formula & case & theory & remark & electric quadrupole coupling constant C_Q of the ²H nucleus [MHz] & asymmetry parameter η of the electric field gradient tensor \\
\hline
amorphous GaZnO_x (Ga/Zn = 2/1) & H atom (neighbours Ga at 1.61 Å (which has 4 O); nearest O at 2.60 and 2.75 Å) at an O vacancy holding one H (charge +1; as H on metal; the missing O was bonded to 3 Ga; nearest metals Ga at 1.9 Å, Ga at 2.4 Å, Ga at 2.6 Å, Ga at 3.0 Å and Zn at 3.3 Å) & HSE06 on r2SCAN geometries & such values missed their lab check, which had only other elements; a learned potential made the glass; includes a lasting rearrangement of the glass & 0.064 & 0.13 \\
amorphous oxide with a metal composition of In:Ga:Zn = 3:2:1 & H atom (neighbours Ga at 1.61 Å (which has 3 O), Zn at 2.19 Å (4 O); nearest O at 2.76 and 2.78 Å) at an O vacancy holding two H (charge +2; as one H on metal and a hydroxyl; the missing O was bonded to 2 In, 1 Ga and 1 Zn; nearest metals Ga at 1.9 Å, Zn at 2.4 Å, In at 2.7 Å, In at 3.0 Å and In at 3.7 Å) & HSE06 on r2SCAN geometries & such values missed their lab check, which had only other elements; a learned potential made the glass & 0.068 & 0.10 \\
amorphous oxide with a metal composition of In:Ga:Zn = 1:1:4 & H atom (of a hydroxyl; nearest O at 0.968 and 2.62 Å; its O has Zn at 2.06 Å (which has 3 O), In at 2.27 Å (6 O), In at 2.34 Å (6 O)) at interstitial H (charge -1; as a hydroxyl; nearest metals Zn at 2.3 Å, In at 2.6 Å, Ga at 2.7 Å, In at 2.8 Å and Ga at 2.8 Å) & r²SCAN & such values missed their lab check, which had only other elements; a learned potential made the glass; it may ionize in a larger cell; metals trap two of the electrons, and in HSE06 such forms are almost never as stable as charge +1 & 0.295 & 0.02 \\
amorphous oxide with a metal composition of In:Ga:Zn = 4:1:1 & H atom (of a hydroxyl; nearest O at 1.023 and 1.48 Å; its O has Zn at 2.04 Å (which has 4 O), In at 2.15 Å (6 O), In at 2.18 Å (6 O)) at interstitial H (charge -1; as a hydroxyl; nearest metals In at 2.4 Å, Zn at 2.6 Å, In at 2.8 Å, In at 2.8 Å and In at 3.1 Å) & r²SCAN & such values missed their lab check, which had only other elements; a learned potential made the glass; metals trap two of the electrons, and in HSE06 such forms are almost never as stable as charge +1; includes a lasting rearrangement of the glass & 0.151 & 0.05 \\
Ga$_{2}$O$_{3}$ in the amorphous state & H atom (of a hydroxyl; nearest O at 0.985 and 1.97 Å; its O has Ga at 1.89 Å (which has 4 O), Ga at 1.99 Å (5 O)) at interstitial H (charge +1; as a hydroxyl; nearest metals Ga at 2.4 Å, Ga at 2.5 Å, Ga at 2.8 Å, Ga at 3.3 Å and Ga at 3.3 Å) & LAK on r2SCAN geometries & such values missed their lab check, which had only other elements; a learned potential made the glass; includes a lasting rearrangement of the glass & 0.234 & 0.09 \\
amorphous InGaO_x (In/Ga = 1/1) & H atom (neighbours In at 1.95 Å (which has 6 O), In at 2.13 Å (5 O); nearest O at 2.51 and 2.93 Å) at an O vacancy holding two H (charge 0; as two H on metals; the missing O was bonded to 1 In and 2 Ga; nearest metals Ga at 1.9 Å, Ga at 2.0 Å, In at 2.2 Å, In at 3.2 Å and Ga at 3.2 Å) & HSE06 on r2SCAN geometries & such values missed their lab check, which had only other elements; a learned potential made the glass & 0.029 & 0.74 \\
amorphous InGaZnO$_{4}$ with a low mass density of 5.53 g cm⁻³ & H atom (of a hydroxyl; nearest O at 0.964 and 2.50 Å; its O has In at 2.15 Å (which has 6 O), In at 2.19 Å (6 O), In at 2.48 Å (6 O)) at interstitial H (charge +1; as a hydroxyl; nearest metals In at 2.6 Å, Zn at 2.7 Å, In at 2.8 Å, Ga at 3.0 Å and In at 3.1 Å) & LAK on r2SCAN geometries & such values missed their lab check, which had only other elements; a learned potential made the glass & 0.309 & 0.03 \\
amorphous oxide with a metal composition of In:Ga:Zn = 1:2:1 & H atom (of a hydroxyl; nearest O at 1.003 and 1.60 Å; its O has Ga at 1.89 Å (which has 4 O), In at 2.31 Å (6 O)) at interstitial H (charge -1; as a hydroxyl; nearest metals Ga at 2.3 Å, In at 2.5 Å, Ga at 2.6 Å, In at 2.8 Å and Ga at 2.9 Å) & LAK on r2SCAN geometries & such values missed their lab check, which had only other elements; a learned potential made the glass; it may ionize in a larger cell; metals trap two of the electrons, and in HSE06 such forms are almost never as stable as charge +1; includes a lasting rearrangement of the glass & 0.178 & 0.18 \\